According to PBEsol, WSe$_3$ (P6/mmm) (pressurized to 8 GPa) has a near-Fermi-level density of states (DOS, window half-width ≈ 0.4 eV) of 0.736 states/eV per atom.
According to LDA, Nb$_8$Al$_2$C$_3$N$_3$ (P$\bar{3}$m1) has a near-Fermi-level density of states (DOS, window half-width ≈ 0.4 eV) of 0.408 states/eV per atom.
At the WC level, TaVC$_2$ (P$\bar{6}$) shows a near-Fermi-level density of states (DOS, window half-width ≈ 0.4 eV) of 0.497 states/eV per atom.
According to PBE, Co$_4$B$_3$ (C2/c) has a near-Fermi-level density of states (DOS, window half-width ≈ 0.4 eV) of 0.915 states/eV per atom.
According to LAK, Pt8Ge3Si (P-6m2) has a near-Fermi-level density of states (DOS, window half-width ≈ 0.4 eV) of 0.379 states/eV per atom.
At the PBE level, TaNb5As3P3 (Cm) (+2.4% shear strain between [010] and [001]) shows a near-Fermi-level density of states (DOS, window half-width ≈ 0.4 eV) of 0.284 states/eV per atom.
According to PBEsol, La$_5$Si$_3$ (I4/mcm) has a near-Fermi-level density of states (DOS, window half-width ≈ 0.4 eV) of 0.951 states/eV per atom.
According to LDA, ordered Ge$_{1.5}$Si$_{1.5}$P$_4$ (Pm) (remark: doubtful) has a near-Fermi-level density of states (DOS, window half-width ≈ 0.4 eV) of 0.225 states/eV per atom.
According to PW91, Ti (I4/mmm) has a near-Fermi-level density of states (DOS, window half-width ≈ 0.4 eV) of 1.907 states/eV per atom.
At the rev-vdW-DF2 level, NbW$_3$Se$_8$ (Pmm2) shows a near-Fermi-level density of states (DOS, window half-width ≈ 0.4 eV) of 0.313 states/eV per atom.
At the MS2 level, GaSiGe$_2$ (P2) (remark: doubtful) shows a near-Fermi-level density of states (DOS, window half-width ≈ 0.4 eV) of 0.323 states/eV per atom.
According to PW91, IrRu (P4/mmm) (in the unit cell of IrMn) has a near-Fermi-level density of states (DOS, window half-width ≈ 0.4 eV) of 0.903 states/eV per atom.
At the rev-vdW-DF2 level, InAgO (Pma2) (+1.6% uniaxial strain along [010], other dimensions held) shows a near-Fermi-level density of states (DOS, window half-width ≈ 0.4 eV) of 0.149 states/eV per atom, a strain energy of 0.567 meV per atom and a uniaxial stress (tension positive) of 0.819 GPa.
According to r2SCAN, HfTa$_2$Nb$_3$C$_6$ (Cm) (+3% biaxial strain parallel to (100), zero out-of-plane strain) has a near-Fermi-level density of states (DOS, window half-width ≈ 0.4 eV) of 0.320 states/eV per atom.
According to PBEsol, GeCo (Pm$\bar{3}$m) (opposite spins on successive (111) layers) (remark: doubtful) has a near-Fermi-level density of states (DOS, window half-width ≈ 0.4 eV) of 1.048 states/eV per atom.
At the PBEsol level, SrInGe (Pnma) shows a near-Fermi-level density of states (DOS, window half-width ≈ 0.4 eV) of 0.344 states/eV per atom.
According to PBEsol, TiCo$_6$Ge$_6$ (P6/mmm) ((11$\bar{2}$0) plane strained biaxially by -1.2%) has a near-Fermi-level density of states (DOS, window half-width ≈ 0.4 eV) of 0.751 states/eV per atom, a strain energy of 5.258 meV per atom and a mean biaxial stress (tension positive) of -5.429 GPa.
According to revTPSS, TaNbN2 (Cm) (+1.2% uniaxial strain along [001]) has a near-Fermi-level density of states (DOS, window half-width ≈ 0.4 eV) of 0.127 states/eV per atom.
At the r2SCAN+D3(BJ) level, ordered SbInSe$_{1.5}$Te$_{1.5}$ (Pm) shows a near-Fermi-level density of states (DOS, window half-width ≈ 0.4 eV) of 0.178 states/eV per atom.
According to WC, Ru$_3$AuAlB$_7$ (Pm) ((001) plane strained biaxially by -2%) has a near-Fermi-level density of states (DOS, window half-width ≈ 0.4 eV) of 0.248 states/eV per atom.
At the r2SCAN level, Fe$_3$Se$_4$ (C2/m) (spin polarization neglected) shows a near-Fermi-level density of states (DOS, window half-width ≈ 0.4 eV) of 0.760 states/eV per atom.
At the PBE level, CaCo4O8 (R-3m) (+1% uniaxial strain along [0001]) (remark: doubtful) shows a near-Fermi-level density of states (DOS, window half-width ≈ 0.4 eV) of 0.559 states/eV per atom.
At the PBEsol level, ordered Hf$_{0.25}$Zr$_{0.75}$S$_2$ (C2/m) shows a near-Fermi-level density of states (DOS, window half-width ≈ 0.4 eV) of 0.247 states/eV per atom.
At the LDA level, TiMoTe4 (C2/m) (+2% uniaxial strain along [010], other dimensions held) shows a near-Fermi-level density of states (DOS, window half-width ≈ 0.4 eV) of 0.723 states/eV per atom.
According to LDA, PbRu3O8 (Cmmm) has a near-Fermi-level density of states (DOS, window half-width ≈ 0.4 eV) of 0.566 states/eV per atom.
According to PBE, Si (Pm$\bar{3}$m) (pressurized to 10 GPa) has a near-Fermi-level density of states (DOS, window half-width ≈ 0.4 eV) of 0.407 states/eV per atom.
According to rev-vdW-DF2, ordered Ta$_{0.625}$Nb$_{0.375}$C (R$\bar{3}$m) has a near-Fermi-level density of states (DOS, window half-width ≈ 0.4 eV) of 0.329 states/eV per atom.
According to PBE+D3(BJ), Mo3ReS8 (Pmm2) (-3% biaxial strain in the (010) plane, other dimensions held) has a near-Fermi-level density of states (DOS, window half-width ≈ 0.4 eV) of 0.221 states/eV per atom, a strain energy of 24.91 meV per atom and a mean biaxial stress (tension positive) of -8.318 GPa.
At the PBE level, Ti$_2$CN (Cm) shows a near-Fermi-level density of states (DOS, window half-width ≈ 0.4 eV) of 0.314 states/eV per atom.
According to PBE, Ta3W2Cr3N4 (P4mm) (+1.2% biaxial strain in the (001) plane) has a near-Fermi-level density of states (DOS, window half-width ≈ 0.4 eV) of 0.403 states/eV per atom, a strain energy of 6.872 meV per atom and a mean biaxial stress (tension positive) of 7.979 GPa.
At the PBEsol level, GaAlNP (Cm) shows a near-Fermi-level density of states (DOS, window half-width ≈ 0.4 eV) of 0.038 states/eV per atom.
According to r2SCAN, Nb$_4$C$_3$N (Fmm2) has a near-Fermi-level density of states (DOS, window half-width ≈ 0.4 eV) of 0.622 states/eV per atom.